Computed values

ordered Mn2CoSn0.5Si0.5 in P-4m2, 1 + 1 superlattice by PBEsol (remark: doubtful) => ΔH_f -0.17 eV per atom